DFT results

A two-dimensional structure of gallium monosulfide was studied in HSE06@PBE, where its computed minimum vertical band gap equals 3.421 eV.